DFT results

When wurtzite GaN with Ca on 16.7% of the cation sites and Zr on 16.7% of the cation sites ((0001) film at +2% biaxial strain, one quasi-random Ga32Ca8Zr8N48 cell, uniform polarization reversal through the layered hexagonal structure) is calculated with r²SCAN (remark: the same calculation in r2SCAN+rVV10 missed its lab check; real films switch at far lower fields), the intrinsic coercive field from max. dE/dP along the path, forward switching is 21.7 MV/cm and the backward intrinsic coercive field (maximum-slope estimate from the switching path) is 21.8 MV/cm.

When wurtzite AlN with Mg on 8.33% of the cation sites and Zr on 8.33% of the cation sites ((0001) film at -1% biaxial strain, one quasi-random Al40Mg4Zr4N48 cell, uniform polarization reversal through the layered hexagonal structure) is calculated with GGA-PBEsol (remark: the same calculation in r2SCAN+rVV10 missed its lab check; real films switch at far lower fields), the intrinsic coercive field from max. dE/dP along the path, forward switching is 30.5 MV/cm and the backward intrinsic coercive field (maximum-slope estimate from the switching path) is 29.9 MV/cm.